Within scalar-relativistic r²SCAN, a single gas-phase pair of neutral Ru and Pd atoms (different orbitals for different spins, lowest state found) is found to have a ⟨S²⟩ at 1.4 Å of 2.01, a ⟨S²⟩ at 1.5 Å of 2.02, a ⟨S²⟩ at 1.6 Å of 2.01, a ⟨S²⟩ at 1.8 Å of 6.03, a ⟨S²⟩ at 2 Å of 6.06 and a ⟨S²⟩ at 2.2 Å of 6.10.
a single gas-phase pair of neutral Ar and Cd atoms (different orbitals for different spins, lowest state found) was studied in scalar-relativistic r²SCAN, where its ⟨S²⟩ at 3.5 Å equals 0.00.
Within scalar-relativistic r²SCAN, a single gas-phase pair of neutral K and Kr atoms (different orbitals for different spins, lowest state found) is found to have a ⟨S²⟩ at 0.6 Å of 0.75, a ⟨S²⟩ at 0.7 Å of 0.75, a ⟨S²⟩ at 0.8 Å of 0.75, a ⟨S²⟩ at 0.9 Å of 0.75, a ⟨S²⟩ at 1 Å of 3.75 and a ⟨S²⟩ at 1.1 Å of 3.75.
Within scalar-relativistic r²SCAN, a single gas-phase pair of neutral B and Rb atoms (different orbitals for different spins, lowest state found) is found to have a ⟨S²⟩ at 0.4 Å of 2.00, a ⟨S²⟩ at 0.45 Å of 2.00, a ⟨S²⟩ at 0.5 Å of 2.01, a ⟨S²⟩ at 0.6 Å of 2.01, a ⟨S²⟩ at 0.7 Å of 2.01 and a ⟨S²⟩ at 0.8 Å of 2.01.
Within scalar-relativistic r²SCAN, a single gas-phase pair of neutral Ne and Lu atoms (different orbitals for different spins, lowest state found) is found to have a ⟨S²⟩ at 1.2 Å of 0.76, a ⟨S²⟩ at 1.3 Å of 0.76, a ⟨S²⟩ at 1.4 Å of 0.77, a ⟨S²⟩ at 1.5 Å of 0.77, a ⟨S²⟩ at 1.6 Å of 0.78 and a ⟨S²⟩ at 1.8 Å of 0.80.
a homonuclear pair of neutral iridium atoms in isolation (different orbitals for different spins, lowest state found) was studied in scalar-relativistic r²SCAN, where its ⟨S²⟩ at 1.6 Å equals 0.00, its ⟨S²⟩ at 1.8 Å equals 2.02, its ⟨S²⟩ at 2 Å equals 6.04 and its ⟨S²⟩ at 2.2 Å equals 6.05.
Within scalar-relativistic r²SCAN, an isolated pair of neutral Al and Mn atoms (lowest electronic state found, spin-unrestricted) is found to have a ⟨S²⟩ at 1 Å of 2.01, a ⟨S²⟩ at 1.1 Å of 2.02, a ⟨S²⟩ at 1.2 Å of 6.07, a ⟨S²⟩ at 1.3 Å of 6.08, a ⟨S²⟩ at 1.4 Å of 6.11 and a ⟨S²⟩ at 1.5 Å of 6.16.
Within scalar-relativistic r²SCAN, a single gas-phase pair of neutral Mn and Tl atoms (different orbitals for different spins, lowest state found) is found to have a ⟨S²⟩ at 2.2 Å of 6.55, a ⟨S²⟩ at 2.4 Å of 6.69 and a ⟨S²⟩ at 2.6 Å of 6.79.
Within scalar-relativistic r²SCAN, a single gas-phase pair of neutral P and Hg atoms (different orbitals for different spins, lowest state found) is found to have a ⟨S²⟩ at 2 Å of 0.76, a ⟨S²⟩ at 2.2 Å of 3.76, a ⟨S²⟩ at 2.4 Å of 3.76 and a ⟨S²⟩ at 2.6 Å of 3.76.
a single gas-phase pair of neutral Ti and Mn atoms (different orbitals for different spins, lowest state found) was studied in scalar-relativistic r²SCAN, where its ⟨S²⟩ at 0.5 Å equals 3.75, its ⟨S²⟩ at 0.6 Å equals 0.76, its ⟨S²⟩ at 0.7 Å equals 0.75, its ⟨S²⟩ at 0.8 Å equals 0.75, its ⟨S²⟩ at 0.9 Å equals 0.75 and its ⟨S²⟩ at 1 Å equals 0.75.
a single gas-phase pair of neutral Mg and Kr atoms (different orbitals for different spins, lowest state found) was studied in scalar-relativistic r²SCAN, where its ⟨S²⟩ at 0.2 Å equals 2.00, its ⟨S²⟩ at 0.25 Å equals 2.00, its ⟨S²⟩ at 0.3 Å equals 1.00, its ⟨S²⟩ at 0.35 Å equals 1.00, its ⟨S²⟩ at 0.4 Å equals 1.00 and its ⟨S²⟩ at 0.45 Å equals 1.00.
a single gas-phase pair of neutral Kr and Sb atoms (different orbitals for different spins, lowest state found) was studied in scalar-relativistic r²SCAN, where its ⟨S²⟩ at 1.3 Å equals 0.76, its ⟨S²⟩ at 1.4 Å equals 0.76, its ⟨S²⟩ at 1.5 Å equals 0.76, its ⟨S²⟩ at 1.6 Å equals 0.76, its ⟨S²⟩ at 1.8 Å equals 0.76 and its ⟨S²⟩ at 2 Å equals 0.76.
Within scalar-relativistic r²SCAN, an isolated pair of neutral Cl and Kr atoms (lowest electronic state found, spin-unrestricted) is found to have a ⟨S²⟩ at 0.5 Å of 3.76, a ⟨S²⟩ at 0.6 Å of 3.76, a ⟨S²⟩ at 0.7 Å of 3.76, a ⟨S²⟩ at 0.8 Å of 0.75, a ⟨S²⟩ at 0.9 Å of 0.75 and a ⟨S²⟩ at 1 Å of 0.75.
a single gas-phase pair of neutral Ni and Ta atoms (different orbitals for different spins, lowest state found) was studied in scalar-relativistic r²SCAN, where its ⟨S²⟩ at 0.8 Å equals 3.78, its ⟨S²⟩ at 0.9 Å equals 3.79, its ⟨S²⟩ at 1 Å equals 3.82, its ⟨S²⟩ at 1.1 Å equals 3.87, its ⟨S²⟩ at 1.2 Å equals 3.89 and its ⟨S²⟩ at 1.3 Å equals 3.77.
a single gas-phase pair of neutral Sb and Hg atoms (different orbitals for different spins, lowest state found) was studied in scalar-relativistic r²SCAN, where its ⟨S²⟩ at 1.5 Å equals 0.76, its ⟨S²⟩ at 1.6 Å equals 0.76, its ⟨S²⟩ at 1.8 Å equals 0.76, its ⟨S²⟩ at 2 Å equals 0.76, its ⟨S²⟩ at 2.2 Å equals 0.76 and its ⟨S²⟩ at 2.4 Å equals 3.76.
a single gas-phase pair of neutral Sb and W atoms (different orbitals for different spins, lowest state found) was studied in scalar-relativistic r²SCAN, where its ⟨S²⟩ at 0.9 Å equals 0.75, its ⟨S²⟩ at 1 Å equals 0.75, its ⟨S²⟩ at 1.1 Å equals 0.75, its ⟨S²⟩ at 1.2 Å equals 0.75, its ⟨S²⟩ at 1.3 Å equals 0.80 and its ⟨S²⟩ at 1.4 Å equals 0.87.
a single gas-phase pair of neutral Cl and Ti atoms (different orbitals for different spins, lowest state found) was studied in scalar-relativistic r²SCAN, where its ⟨S²⟩ at 0.5 Å equals 3.76, its ⟨S²⟩ at 0.6 Å equals 3.76, its ⟨S²⟩ at 0.7 Å equals 1.12, its ⟨S²⟩ at 0.8 Å equals 8.75, its ⟨S²⟩ at 0.9 Å equals 8.75 and its ⟨S²⟩ at 1 Å equals 8.75.
a single gas-phase pair of neutral As and Tc atoms (different orbitals for different spins, lowest state found) was studied in scalar-relativistic r²SCAN, where its ⟨S²⟩ at 1.3 Å equals 2.01, its ⟨S²⟩ at 1.4 Å equals 2.01, its ⟨S²⟩ at 1.5 Å equals 2.01, its ⟨S²⟩ at 1.6 Å equals 2.01, its ⟨S²⟩ at 1.8 Å equals 2.04 and its ⟨S²⟩ at 2 Å equals 6.13.
a single gas-phase pair of neutral Ge and In atoms (different orbitals for different spins, lowest state found) was studied in scalar-relativistic r²SCAN (remark: the basis may hold a barely bound electron too tightly), where its ⟨S²⟩ at 0.45 Å equals 0.75.
a single gas-phase pair of neutral B and Pb atoms (different orbitals for different spins, lowest state found) was studied in scalar-relativistic r²SCAN, where its ⟨S²⟩ at 1.1 Å equals 0.76, its ⟨S²⟩ at 1.2 Å equals 0.76, its ⟨S²⟩ at 1.3 Å equals 0.76, its ⟨S²⟩ at 1.4 Å equals 0.76, its ⟨S²⟩ at 1.5 Å equals 0.76 and its ⟨S²⟩ at 1.6 Å equals 0.76.
Within scalar-relativistic r²SCAN, a single gas-phase pair of neutral P and Ag atoms (different orbitals for different spins, lowest state found) is found to have a ⟨S²⟩ at 2 Å of 2.01 and a ⟨S²⟩ at 2.2 Å of 2.01.
an isolated pair of neutral Na and Ba atoms (lowest electronic state found, spin-unrestricted) was studied in scalar-relativistic r²SCAN, where its ⟨S²⟩ at 3 Å equals 0.96, its ⟨S²⟩ at 3.25 Å equals 0.78 and its ⟨S²⟩ at 3.5 Å equals 0.80.
Within scalar-relativistic r²SCAN, an isolated pair of neutral N and Pb atoms (lowest electronic state found, spin-unrestricted) is found to have a ⟨S²⟩ at 1.1 Å of 0.75, a ⟨S²⟩ at 1.2 Å of 0.75, a ⟨S²⟩ at 1.3 Å of 0.76, a ⟨S²⟩ at 1.4 Å of 0.76, a ⟨S²⟩ at 1.5 Å of 0.76 and a ⟨S²⟩ at 1.6 Å of 0.76.
Within scalar-relativistic r²SCAN, a single gas-phase pair of neutral Ga and Pt atoms (different orbitals for different spins, lowest state found) is found to have a ⟨S²⟩ at 0.8 Å of 0.76, a ⟨S²⟩ at 0.9 Å of 0.76, a ⟨S²⟩ at 1 Å of 0.76, a ⟨S²⟩ at 1.1 Å of 0.75, a ⟨S²⟩ at 1.2 Å of 0.76 and a ⟨S²⟩ at 1.3 Å of 0.76.
a single gas-phase pair of neutral Li and Mn atoms (different orbitals for different spins, lowest state found) was studied in scalar-relativistic r²SCAN, where its ⟨S²⟩ at 0.07 Å equals 2.00, its ⟨S²⟩ at 0.1 Å equals 2.00, its ⟨S²⟩ at 0.125 Å equals 2.00, its ⟨S²⟩ at 0.15 Å equals 2.01, its ⟨S²⟩ at 0.2 Å equals 2.01 and its ⟨S²⟩ at 0.25 Å equals 2.01.
Within scalar-relativistic r²SCAN, a single gas-phase pair of neutral La and Hg atoms (different orbitals for different spins, lowest state found) is found to have a ⟨S²⟩ at 0.9 Å of 3.76, a ⟨S²⟩ at 1 Å of 1.76, a ⟨S²⟩ at 1.1 Å of 0.76, a ⟨S²⟩ at 1.2 Å of 0.76, a ⟨S²⟩ at 1.3 Å of 0.76 and a ⟨S²⟩ at 1.4 Å of 0.76.
Within scalar-relativistic r²SCAN, a single gas-phase pair of neutral Na and Mn atoms (different orbitals for different spins, lowest state found) is found to have a ⟨S²⟩ at 2.8 Å of 12.02.
a single gas-phase pair of neutral Ne and Au atoms (different orbitals for different spins, lowest state found) was studied in scalar-relativistic r²SCAN, where its ⟨S²⟩ at 2 Å equals 0.75, its ⟨S²⟩ at 2.2 Å equals 0.75, its ⟨S²⟩ at 2.4 Å equals 0.75, its ⟨S²⟩ at 2.6 Å equals 0.75 and its ⟨S²⟩ at 2.8 Å equals 0.75.
Within scalar-relativistic r²SCAN, a single gas-phase pair of neutral Fe and Tl atoms (different orbitals for different spins, lowest state found) is found to have a ⟨S²⟩ at 0.8 Å of 0.78, a ⟨S²⟩ at 0.9 Å of 1.10, a ⟨S²⟩ at 1 Å of 8.76, a ⟨S²⟩ at 1.1 Å of 8.76, a ⟨S²⟩ at 1.2 Å of 8.76 and a ⟨S²⟩ at 1.3 Å of 1.81.
a single gas-phase pair of neutral Cu and Ta atoms (different orbitals for different spins, lowest state found) was studied in scalar-relativistic r²SCAN, where its ⟨S²⟩ at 0.8 Å equals 6.02, its ⟨S²⟩ at 0.9 Å equals 6.03, its ⟨S²⟩ at 1 Å equals 6.03, its ⟨S²⟩ at 1.1 Å equals 6.03, its ⟨S²⟩ at 1.2 Å equals 6.03 and its ⟨S²⟩ at 1.3 Å equals 6.03.
a single gas-phase pair of neutral C and Ti atoms (different orbitals for different spins, lowest state found) was studied in scalar-relativistic r²SCAN, where its ⟨S²⟩ at 0.1 Å equals 2.00, its ⟨S²⟩ at 0.125 Å equals 1.00, its ⟨S²⟩ at 0.15 Å equals 1.00, its ⟨S²⟩ at 0.2 Å equals 1.00, its ⟨S²⟩ at 0.25 Å equals 1.00 and its ⟨S²⟩ at 0.3 Å equals 1.00.
a single gas-phase pair of neutral H and Nb atoms (different orbitals for different spins, lowest state found) was studied in scalar-relativistic r²SCAN, where its ⟨S²⟩ at 0.6 Å equals 6.00, its ⟨S²⟩ at 0.7 Å equals 6.00, its ⟨S²⟩ at 0.8 Å equals 6.00, its ⟨S²⟩ at 0.9 Å equals 6.00, its ⟨S²⟩ at 1 Å equals 6.00 and its ⟨S²⟩ at 1.1 Å equals 6.00.